Calculated properties

compound  symmetry  theory  result
ordered Mg2.5Zn0.5N2  #59  r2SCAN shifted to the HSE06 gap  refractive index at 589 nm (along a) 2.41; refractive index at 589 nm (along b) 2.43; refractive index at 589 nm (along c) 2.32
Y2Hf2Sn2N  #139  r²SCAN  shear modulus 53.0 GPa; Young's modulus 136 GPa; Poisson ratio 0.28; density 8.45 g/cm³; hydrostatic bulk modulus 103 GPa; universal anisotropy index 0.46